First-principles data

formula & symmetry & case & theory & remark & result \\
\hline
PtAl & P2$_{1}$3, cubic & freestanding 0.73-nm-thick (100)-oriented thin film, 6 atomic planes, top and bottom Al/Pt-terminated and truncated 0.92 Å above the next Al/Pt plane, ordered N adatoms on the top face at a coverage of 4.2 nm⁻², 300 K, in-plane transport along the better-conducting <100> axis & PBEsol on rescaled r2SCAN geometries & not checked against measurements & ballistic conductance per unit width 3.48 G₀/nm; conductance per unit cross-section in the ballistic limit 0.369 ×10¹⁵ S/m²; ballistic conductance per unit area relative to bulk 1.77; σ/σ$_{bulk}$ (same constant τ) 1.48; fraction of the adsorbate-free film's ballistic conductance along the same lattice direction 0.755 \\
Al$_{3}$Hf & I4/mmm, tetragonal & freestanding 1.17-nm-thick (112)-oriented thin film, Al3Ti-type (D0₂₂), 5 atomic layers, at 300 K, current direction [11$\bar{1}$] & r²SCAN & not checked against measurements & ballistic conductance per unit width 6.42 G₀/nm; conductance per unit cross-section in the ballistic limit 0.423 ×10¹⁵ S/m²; ballistic conductance per unit area relative to bulk 0.873; σ/σ$_{bulk}$ (same constant τ) 0.561 \\
Al$_{3}$Ir & P6$_{3}$/mmc, hexagonal & freestanding 0.46-nm-thick (10$\bar{1}$0)-oriented thin film, 4 atomic planes, both outermost planes Al, [1$\bar{2}$10] transport at 300 K & PBEsol + non-self-consistent spin-orbit coupling on rescaled r2SCAN geometries & not checked against measurements; partly reconstructed from the ideal cut & width-normalized ballistic conductance at ΔE$_{F}$ = -0.2 eV 3.70 G₀/nm; width-normalized ballistic conductance at ΔE$_{F}$ = -0.1 eV 3.22 G₀/nm; width-normalized ballistic conductance at ΔE$_{F}$ = +0.1 eV 3.15 G₀/nm; width-normalized ballistic conductance at ΔE$_{F}$ = +0.2 eV 2.92 G₀/nm \\
Al$_{2}$Sc & Fd$\bar{3}$m, cubic & freestanding 1.16-nm-thick (110)-oriented thin film, 9 atomic planes, both outermost planes Al, [1$\bar{1}$0] transport at 300 K & r²SCAN & not checked against measurements & width-normalized ballistic conductance at ΔE$_{F}$ = -0.2 eV 9.59 G₀/nm; width-normalized ballistic conductance at ΔE$_{F}$ = -0.1 eV 8.30 G₀/nm; width-normalized ballistic conductance at ΔE$_{F}$ = +0.1 eV 5.87 G₀/nm; width-normalized ballistic conductance at ΔE$_{F}$ = +0.2 eV 6.95 G₀/nm \\
tantalum mononitride & Fm$\bar{3}$m, cubic & freestanding 0.22-nm-thick (100)-oriented thin film, 1 monolayer, 300 K, transport along [011] & r²SCAN & not checked against measurements; magnetic here, unlike the bulk, perhaps spuriously & ballistic conductance per unit width 4.58 G₀/nm; conductance per unit cross-section in the ballistic limit 1.61 ×10¹⁵ S/m²; ballistic conductance per unit area relative to bulk 0.980; σ/σ$_{bulk}$ (same constant τ) 0.760; majority-spin fraction of the ballistic conductance 52 % \\
niobium arsenide & I4$_{1}$md, tetragonal & freestanding 0.68-nm-thick (112)-oriented thin film, 6-atomic-layer slab with inequivalent surfaces, ordered N overlayer adsorbed on the Nb-terminated top at a coverage of 3.2 atoms nm⁻², current in the [1$\bar{1}$0] direction at 300 K & PBEsol on rescaled r2SCAN geometries & not checked against measurements; functionals differ widely on its moments & ballistic conductance per unit width 1.75 G₀/nm; conductance per unit cross-section in the ballistic limit 0.202 ×10¹⁵ S/m²; ballistic conductance per unit area relative to bulk 3.28; σ/σ$_{bulk}$ (same constant τ) 0.846; fraction of the adsorbate-free film's ballistic conductance along the same lattice direction 0.493 \\
platinum silicide & Pnma, orthorhombic & freestanding 1.79-nm-thick (001)-oriented thin film, slab of 24 atomic planes cleaved to leave Si 0.66 Å above the underlying Pt plane on each face, conduction along [100] at 300 K & PBEsol on rescaled r2SCAN geometries & not checked against measurements & ballistic conductance per unit width 7.93 G₀/nm; conductance per unit cross-section in the ballistic limit 0.346 ×10¹⁵ S/m²; ballistic conductance per unit area relative to bulk 0.768; σ/σ$_{bulk}$ (same constant τ) 0.638 \\